[rev-vdW-DF2] α-cristobalite SiO2(101) with 4.9 single silanols per nm², band of the scissor of NH2 bonded to Mo (one mode per cell) at the reacting site after the step O-MoCl4* + NH3 → O-MoCl3(NH2)* + HCl (earlier: MoCl5 binds at O-H and loses Cl as HCl), 1.6 nm² cell (remark: such values missed their lab check in r2SCAN+rVV10; the product may have lower forms): vibrational frequency in the harmonic approximation = 1499 1/cm
[ωB97X-D3(BJ)] gaseous TiPhCl3, name: trichloro(phenyl)titanium: Ti–C interatomic distance (central atom to ligand) = 2.006 Å, Ti–Cl interatomic distance (central atom to ligand) = 2.175 Å, θ(C–Ti–Cl) = 106 degrees, smallest Cl–Ti–Cl bond angle = 112 degrees, largest Cl–Ti–Cl bond angle = 113 degrees